Q: What does r2SCAN+rVV10 give for the ζ-Fe2N-structured W2C(101)–Ni(111) interface (remark: this method failed its lab check)?
A: The W_sep is 4.37 J/m2, the Wad (capped at 2γ_metal) is 4.37 J/m2 and the contact angle is 40 deg.

Q: What does r2SCAN+rVV10 give for I4/mmm Pt2Si(112)/I-42d ZnSnP2(110) (remark: this method failed a lab check: work of separation)?
A: The W_sep is 1.98 J/m2.

Q: What does r2SCAN+rVV10 give for P63/mmc AuSn(0001)/Pnma NiSi(111)?
A: The W_sep is 2.14 J/m2, the minimum distance across the interface d_min is 2.42 Å and the Φ(AuSn) − Φ(NiSi) is -0.21 eV.

Q: What does r2SCAN+rVV10 give for Cmc21 MoP2(111)/Fm-3m NiSi2(111)?
A: The W_sep is 1.86 J/m2, the minimum distance across the interface d_min is 2.23 Å and the Φ(MoP2) − Φ(NiSi2) is 0.20 eV.

Task: estimate the r2SCAN+rVV10 result for R-3c Cr2O3(0001) on P312 SrGeTeO6(0001).
Answer: W_sep 1.12 J/m2, minimum distance across the interface d_min 2.43 Å and interface dipole potential step ΔV 3.20 eV

Task: estimate the r2SCAN+rVV10 result for I4/mcm TlInSe2(110) on I41/amd ZrSiO4(100).
Answer: W_sep 0.35 J/m2, minimum distance across the interface d_min 2.73 Å and interface dipole potential step ΔV 0.03 eV

Q: What does r2SCAN+rVV10 give for the C(001) (diamond type)–Ni(111) interface (remark: this method failed its lab check)?
A: The W_sep is 4.03 J/m2, the Wad (capped at 2γ_metal) is 4.03 J/m2 and the contact angle is 51 deg.
As measured, Ni on C (graphite) has a work of adhesion of 2.63 J/m² (1823 K, liquid metal, contact angle).

Q: What does r2SCAN+rVV10 give for Pm-3m CsBr(110)/Fm-3m BaSe(100)?
A: The W_sep is 0.29 J/m2, the minimum distance across the interface d_min is 3.51 Å and the interface dipole potential step ΔV is -0.21 eV.

Q: What does r2SCAN+rVV10 give for Fm-3m PbS(110)/Ia-3 La2O3(110)?
A: The W_sep is 0.86 J/m2, the minimum distance across the interface d_min is 2.35 Å and the interface dipole potential step ΔV is 1.53 eV.

Task: estimate the r2SCAN+rVV10 result for the VSi-ended A15-structured V3Si(001)–Li(110) interface.
Answer: W_sep 2.12 J/m2, Wad (capped at 2γ_metal) 1.10 J/m2, contact angle 0 deg and interface distance d_int 2.20 Å

Task: estimate the r2SCAN+rVV10 result for Pnma ZrPtGe(001) on Pmn21 Cu3PSe4(010) (remark: this method failed a lab check: work of separation).
Answer: W_sep 1.68 J/m2

Task: estimate the r2SCAN+rVV10 result for the C49-structured HfSi2(111)–Al(111) interface.
Answer: W_sep 1.99 J/m2, Wad (capped at 2γ_metal) 1.99 J/m2, contact angle 21 deg and interface distance d_int 1.88 Å